Simulation summary

PBEsol predicts that BaNi2Si [P6_3/mmc] has a ρel-ph (T = 300 K, lowest-resistivity direction) of 15.90 μΩ cm, a resistivity anisotropy ρ_max/ρ_min of 12.71, an electron-phonon resistivity at 77 K in the Ziman approximation of 3.93 μΩ cm, a phonon-limited temperature coefficient of resistivity α (300 K) of 0.36 % per K, an electron mean free time in the Drude model at room temperature of 8.5 fs and an unscreened plasma energy ħω_p calculated with the PBEsol functional of 5.01 eV.
HSE06 gives RbSrCl3 [R-3] a theoretical electronic band gap of 6.64 eV.
r2SCAN+rVV10 predicts that KMn2SbSe [C2/m] has a volume of 26.3 Å³/atom.
Boltzmann equation in r2SCAN, with Cs's mass set to 39 gives CsScHf2O6 [Imm2] (temperature: 300, mass of: Cs, mass: 39.0) an average lattice thermal conductivity at room temperature (BTE, r2SCAN) with the atomic mass of one element changed of 5.04 W/m·K, a lattice thermal conductivity along the most conductive direction at room temperature (BTE, r2SCAN, atomic mass of one element changed) of 7.54 W/m·K, a lowest directional κL at room temperature (r2SCAN, phonon BTE, mass of one element altered) of 0.77 W/m·K, a κ_lat anisotropy ratio (max/min) at room temperature from the r2SCAN phonon BTE with mass substitution on a single element of 9.73, an isotopically pure average lattice thermal conductivity at room temperature (r2SCAN, BTE, one element's mass changed) of 5.05 W/m·K and a r²SCAN BTE mode-averaged phonon linewidth normalized by frequency at room temperature with mass substitution on one element of 2.0 %.